DFT results

Formula	Space group	Theory	Reflectance (450 nm) [%]	Reflectance (550 nm) [%]	Reflectance (633 nm) [%]	Reflectance (650 nm) [%]
Ni3Bi2	Ibam	r²SCAN	44	47	52	52